Compound	System	Functional	Remark	Intensity-weighted centroid of the harmonic frequencies [cm^-1]
a-SiO2 surface at a coverage of 4.1 OH/nm²	band of the antisymmetric C-H stretch of CH3 bonded to N (mixed with the antisymmetric C-H stretch of CH3 bonded to C; the higher in wavenumber of 2 such; 2 modes per cell) at the reacting site before the step (O)2Hf(NEtMe)2* + H2O → (O)2Hf(NEtMe)(OH)* + HNEtMe (earlier: Hf(NEtMe)4 binds at O-H and loses NEtMe as HNEtMe, then the grafted group loses NEtMe as HNEtMe to another O-H), A_cell = 1.5 nm²	rev-vdW-DF2	such values missed their lab check in r2SCAN+rVV10; one small patch, and a learned potential made the glass	3012